Simulation summary

Sc2MgHf (space group No. 59) by DFT-r2SCAN -> max. atomic moment 0.59 Bohr magnetons, saturation magnetization 0.27 T, absolute value of the spin polarization at EF 42 %, ferromagnetic stabilization energy relative to the lowest competing magnetic order 7 meV per magnetic atom